Task: estimate the HSE06 hybrid DFT result for LaY2InN (space group P4/mmm) (remark: doubtful: it includes the strain energy of another functional's geometry).
Answer: formation enthalpy -1.07 eV/atom

Task: estimate the vdW-DF2 result for ordered Mg0.8Zn0.2Te (space group R3m).
Answer: formation enthalpy -0.92 eV/atom

Q: What does r2SCAN meta-GGA give for AgTaF6 (space group P42/mcm)?
A: The formation enthalpy is -2.97 eV/atom.

Task: estimate the HSE06 hybrid DFT result for Sn3S2Se (space group Cmcm) (remark: doubtful: it includes the strain energy of another functional's geometry).
Answer: formation enthalpy -0.35 eV/atom

Q: What does PET-OMAD-S (machine-learned potential) give for Zr3Ga (space group Pmmn)?
A: The formation enthalpy is -0.32 eV/atom.

Q: What does r2SCAN meta-GGA give for Hg2Mg3ZnS6 (space group Cm)?
A: The formation enthalpy is -1.06 eV/atom.

Task: estimate the DFT (PBEsol) result for Y3Cu2Ag (space group P4/mmm).
Answer: formation enthalpy -0.26 eV/atom

Task: estimate the MACE-MPA-0 (machine-learned potential) result for Sc2AgGa3 (space group P3m1).
Answer: formation enthalpy -0.51 eV/atom

Q: What does r2SCAN+rVV10 give for GaSc3SeTe5 (space group Pm)?
A: The formation enthalpy is -1.20 eV/atom.

Q: What does r2SCAN meta-GGA give for MgYAuCu (space group F-43m)?
A: The formation enthalpy is -0.50 eV/atom.

Q: What does MACE-MPA-0 (machine-learned potential) give for MoCo2 (space group Cmcm)?
A: The formation enthalpy is 0.05 eV/atom.

Task: estimate the PET-MAD-S 1.6 (machine-learned potential) result for ordered InP0.2As0.8 (space group Imm2).
Answer: formation enthalpy -0.38 eV/atom

Q: What does MACE-MPA-0 (machine-learned potential) give for Mg4IrCuGe2 (space group P-6m2)?
A: The formation enthalpy is -0.28 eV/atom.

Task: estimate the r2SCAN meta-GGA result for YTi2InC (space group P4/mmm).
Answer: formation enthalpy -0.55 eV/atom

Q: What does PET-MAD-S 1.6 (machine-learned potential) give for Ga4InAl2N7 (space group R3m)?
A: The formation enthalpy is -0.48 eV/atom.

Q: What does DFT-LDA give for ordered GaP0.75Sb0.25 (space group R3m) (remark: doubtful: it includes the strain energy of another functional's geometry)?
A: The formation enthalpy is -0.27 eV/atom.

Task: estimate the MACE-MPA-0 (machine-learned potential) result for yavapaiite-type BaGeP2O8.
Answer: formation enthalpy -2.52 eV/atom

Task: estimate the DFT (PBEsol) result for Ca2SnGeP4 (space group I-4).
Answer: formation enthalpy -0.50 eV/atom

Task: estimate the DFT (PBEsol) result for Pb3Zn2S3Te2 (space group R3m).
Answer: formation enthalpy -0.38 eV/atom

Q: What does r2SCAN meta-GGA give for ScAgCuGa (space group F-43m)?
A: The formation enthalpy is -0.31 eV/atom.

Q: What does MS2 give for MgSnSbBi (space group R3m) (remark: doubtful: it includes the strain energy of another functional's geometry)?
A: The formation enthalpy is 0.04 eV/atom.

Q: What does r2SCAN meta-GGA give for SrInSnH (space group P3m1)?
A: The formation enthalpy is -0.49 eV/atom.

Task: estimate the HSE06 hybrid DFT result for MgHfF6 (space group R-3).
Answer: formation enthalpy -3.89 eV/atom

Q: What does HSE06 hybrid DFT give for MgPd2In3 (space group P6/mmm)?
A: The formation enthalpy is -0.35 eV/atom.